Calculated properties

At the r2SCAN level, HfNiRhAu [Pmmm, orthorhombic] shows a mean atomic volume of 15 Å3/atom.
According to r2SCAN, Ca₈AuIn₂ [C2/m, monoclinic] has a mean atomic volume of 32 Å3/atom.
According to r2SCAN, Mg9Ni4In11 [Cmmm] has a mean atomic volume of 20 Å3/atom.
According to r2SCAN, Mg₁₃In₁₆ [I4̄3m, cubic] has a mean atomic volume of 24 Å3/atom.
At the r²SCAN+rVV10 level, Li₃PaPu₂Te₆ [C2/m, monoclinic] shows a mean atomic volume of 30 Å3/atom.
At the r²SCAN+rVV10 level, BaSrNi [P2₁/m, monoclinic] shows a mean atomic volume of 42 Å3/atom.
According to r2SCAN, Sr₂Au₆Sn₃ [P6̄2m, hexagonal] has a mean atomic volume of 25 Å3/atom.
At the r²SCAN+rVV10 level, ordered Hf₀.₇₅Ti₀.₂₅S₂ [R3̄m, rhombohedral] shows a mean atomic volume of 22 Å3/atom.
According to r2SCAN, Ca₅Pd₄Zn [P4/mmm, tetragonal] has a mean atomic volume of 22 Å3/atom.
At the r2SCAN level, Li₂La₂Rh₄B [I4/mmm, tetragonal] shows a mean atomic volume of 17 Å3/atom.
According to r2SCAN, MgPd₄Sn [C2/m, monoclinic] has a mean atomic volume of 16 Å3/atom.
According to r²SCAN+U, NaSr₃UO₆ [R3̄c, rhombohedral] has a mean atomic volume of 16 Å3/atom.